layered perovskite SRO214 (I4/mmm), (001) in-plane biaxial strain of -1.5% / CHGNet 0.3.0 (machine-learned potential) / elastic strain energy 4.113 meV/atom / average in-plane normal stress (+ tensile, − compressive) -3.541 GPa
w-boron nitride (P6_3mc), (0001) in-plane biaxial strain of +1.5% / DFT-PBE / elastic strain energy 8.417 meV/atom / average in-plane normal stress (+ tensile, − compressive) 14.55 GPa
In2GaAlSbAs3 (Cm), -3% uniaxial strain along [100] / DFT-PBEsol / elastic strain energy 7.360 meV/atom / σ_uniaxial (tensile > 0) -2.743 GPa
Zn4GeSiO8 (I-4), +1.2% shear deformation between [001] and [100] / rigid-ion Morse (force field) / elastic strain energy 0.368 meV/atom / shear stress component 0.823 GPa
baddeleyite-type hafnium(IV) oxide, (001) plane strained biaxially by +4.5%, remaining dimensions unchanged / PET-OMat-S (machine-learned potential) / elastic strain energy 65.42 meV/atom / average in-plane normal stress (+ tensile, − compressive) 16.29 GPa
Cs2FCl (R-3m), +2.4% biaxial strain in the (0001) plane, other dimensions held / DFT-r2SCAN / elastic strain energy 3.797 meV/atom / average in-plane normal stress (+ tensile, − compressive) 0.855 GPa
InGa2AlSb4 (Pmm2), (001) in-plane biaxial strain of -1.6% / DFT-PBEsol / elastic strain energy 3.886 meV/atom / average in-plane normal stress (+ tensile, − compressive) -1.283 GPa
LuDyFe4 (F-43m), (001) in-plane biaxial strain of -2.4% / MACE-MPA-0 (machine-learned potential) / elastic strain energy 9.506 meV/atom / average in-plane normal stress (+ tensile, − compressive) -4.059 GPa
Ga4Te2SeS, freestanding sheet, strained -2.4% along both in-plane axes / PET-OMat-S (machine-learned potential) / elastic strain energy 9.946 meV/atom / mean in-plane stress (σxx + σyy)/2 (negative in compression) -2.072 N/m
CsCl-type MgPd, [001] axis strained uniaxially by +2% / DFT-r2SCAN (remark: doubtful) / elastic strain energy -1.777 meV/atom
TaRuO4 (P21/c), +2.4% uniaxial strain along [001] / MACE-MPA-0 (machine-learned potential) / elastic strain energy 4.947 meV/atom / σ_uniaxial (tensile > 0) 6.302 GPa
2H-MoTe2 (P63/mmc), +1% uniaxial strain along [11-20] / r2SCAN+rVV10 / elastic strain energy 0.852 meV/atom / σ_uniaxial (tensile > 0) 1.127 GPa
Mg4Zn3O7 (R3m), (0001) plane strained biaxially by +1%, remaining dimensions unchanged / rigid-ion Morse (force field) / elastic strain energy 2.430 meV/atom / average in-plane normal stress (+ tensile, − compressive) 4.072 GPa
diantimony trisulfide (Sb2S3), freestanding sheet, strained -2% along both in-plane axes / BLYP+D3 / elastic strain energy 3.164 meV/atom / mean in-plane stress (σxx + σyy)/2 (negative in compression) -0.944 N/m
ordered SnS1.75Se0.25 (P3m1), (0001) in-plane biaxial strain of +2.4% / r2SCAN+D3(BJ) (remark: doubtful: it includes the strain energy of another functional's geometry) / elastic strain energy 15.43 meV/atom
Ba4Zr2SnPbO12 (I4/mmm), +1.12% shear deformation between [110] and [001] / SevenNet-l3i5 (machine-learned potential) / elastic strain energy 0.449 meV/atom / shear stress component 0.832 GPa
In3GaPSb3 (Pmm2), (001) in-plane biaxial strain of +0.75% / MACE-MPA-0 (machine-learned potential) / elastic strain energy 0.612 meV/atom / average in-plane normal stress (+ tensile, − compressive) 0.408 GPa
In3PAsSb (Cm), (100) plane strained biaxially by +2.4%, remaining dimensions unchanged / DFT-PBEsol / elastic strain energy 11.41 meV/atom / average in-plane normal stress (+ tensile, − compressive) 2.787 GPa
RuVO4 (Cmmm), (001) plane strained biaxially by +1%, remaining dimensions unchanged / SevenNet-0 (machine-learned potential) (remark: doubtful: it relaxed to a cell whose proportions differ from the given one's by over 8%) / elastic strain energy 3.010 meV/atom / average in-plane normal stress (+ tensile, − compressive) 4.478 GPa
Ba3Ti2ZrO9 (Cmmm), (001) plane strained biaxially by -2.4%, remaining dimensions unchanged / DFT-PBE / elastic strain energy 21.05 meV/atom / average in-plane normal stress (+ tensile, − compressive) -10.55 GPa
corundum-type Ti2O3 (R-3c), -1% biaxial strain in the (10-10) plane / MACE-MPA-0 (machine-learned potential) / elastic strain energy 1.280 meV/atom / average in-plane normal stress (+ tensile, − compressive) -1.973 GPa
LiSbTe2 (P-3m1), [0001] axis strained uniaxially by -2% / MACE-MPA-0 (machine-learned potential) / elastic strain energy 1.109 meV/atom / σ_uniaxial (tensile > 0) -0.642 GPa
NiGaZn2 (P4/mmm), (001) in-plane biaxial strain of +1% / PET-OMAD-S (machine-learned potential) / elastic strain energy 1.019 meV/atom / average in-plane normal stress (+ tensile, − compressive) 1.164 GPa
Pb2SnSeTe2 (Imm2), (010) in-plane biaxial strain of -0.8% / DFT-PBEsol / elastic strain energy 1.755 meV/atom / average in-plane normal stress (+ tensile, − compressive) -1.142 GPa